Calculated properties

MgZrPdZn in F-43m by M06-SX => near-Fermi-level density of states (DOS, window half-width ≈ 0.2 eV) 0.329 states/eV per atom, average band velocity magnitude at E_F 6.035 10⁵ m/s
WCuAl in Imma by HSE06 hybrid DFT => near-Fermi-level density of states (DOS, window half-width ≈ 0.2 eV) 0.206 states/eV per atom
Cu3AgZn in C2/c by HSE06 hybrid DFT => near-Fermi-level density of states (DOS, window half-width ≈ 0.2 eV) 0.227 states/eV per atom
CoAu5 in Cmmm by N12 (remark: not the ground state) => near-Fermi-level density of states (DOS, window half-width ≈ 0.2 eV) 0.651 states/eV per atom, spin polarization near E_F -55.42 %, highest spin moment of any atom 1.608 Bohr magnetons, E_MCA (positive: easy axis, negative: easy plane) -0.011 meV per atom, K_u -0.104 MJ/m³, μ_orb of the most magnetic element 0.086 Bohr magnetons
TaFe6Ga in P4/mmm, -1.5% uniaxial strain along [001] by r2SCAN meta-GGA => near-Fermi-level density of states (DOS, window half-width ≈ 0.2 eV) 0.417 states/eV per atom, spin polarization near E_F -55.24 %, highest spin moment of any atom 2.345 Bohr magnetons
Fe4Co3Ni in I4/mmm by r2SCAN meta-GGA => near-Fermi-level density of states (DOS, window half-width ≈ 0.2 eV) 0.848 states/eV per atom, spin polarization near E_F -69.44 %, highest spin moment of any atom 3.039 Bohr magnetons
Sr2ZnBN3 in P4/mmm by r2SCAN meta-GGA => near-Fermi-level density of states (DOS, window half-width ≈ 0.2 eV) 0.072 states/eV per atom
Mn2Fe3Pt2Co in Pmm2 by HSE06 hybrid DFT => near-Fermi-level density of states (DOS, window half-width ≈ 0.2 eV) 0.197 states/eV per atom, spin polarization near E_F 29.13 %, highest spin moment of any atom 4.127 Bohr magnetons
Na5CuN2 in I4/mmm, uniaxial strain ∥ [001]: -0.5% by r2SCAN meta-GGA => near-Fermi-level density of states (DOS, window half-width ≈ 0.2 eV) 0.377 states/eV per atom, strain energy 0.215 meV per atom, σ (uniaxial, tension positive) -0.616 GPa
Ba2CdOsO6 in Fm-3m by DFT (PBEsol) => near-Fermi-level density of states (DOS, window half-width ≈ 0.2 eV) 0.497 states/eV per atom, spin polarization near E_F 94.05 %, G_H 53.12 GPa, VRH Young's modulus 140.8 GPa, C11 219.1 GPa, C12 91.28 GPa
Sc3Ni2Ag in P4/mmm, cell parameters taken from Sc3Pd2Ag by DFT (PBEsol) => near-Fermi-level density of states (DOS, window half-width ≈ 0.2 eV) 0.783 states/eV per atom, G_H 34.14 GPa, VRH Young's modulus 88.51 GPa, C11 120.3 GPa, C12 49.41 GPa, C13 49.46 GPa
Hf4TiC5 in R-3m by r2SCAN meta-GGA => near-Fermi-level density of states (DOS, window half-width ≈ 0.2 eV) 0.128 states/eV per atom
CrNi4Au3 in I4/mmm, on the lattice of CrPt4Au3 by DFT (PBEsol) => near-Fermi-level density of states (DOS, window half-width ≈ 0.2 eV) 1.369 states/eV per atom, spin polarization near E_F 42.53 %, highest spin moment of any atom 3.028 Bohr magnetons, E_MCA (positive: easy axis, negative: easy plane) -0.054 meV per atom, K_u -0.556 MJ/m³, μ_orb of the most magnetic element 0.007 Bohr magnetons
Co3PdGe4 in C2/m by r2SCAN meta-GGA => near-Fermi-level density of states (DOS, window half-width ≈ 0.2 eV) 0.570 states/eV per atom, G_H 69.44 GPa, VRH Young's modulus 182.3 GPa, ν_VRH 0.313, polycrystalline longitudinal sound velocity 5.412 km s⁻¹, polycrystalline transverse sound velocity 2.825 km s⁻¹
V3GaC in Cmcm, at 6 GPa by optB88-vdW => near-Fermi-level density of states (DOS, window half-width ≈ 0.2 eV) 0.607 states/eV per atom
TaPdHg2 in P4/mmm by MS-PBEl => near-Fermi-level density of states (DOS, window half-width ≈ 0.2 eV) 1.047 states/eV per atom, average band velocity magnitude at E_F 3.231 10⁵ m/s